Computed values

We ran r2SCAN meta-GGA on the (101) surface of CoPt4Ni [P4/mmm] (10.5 Å film) and found that its net spin moment is 0.76 μB per atom.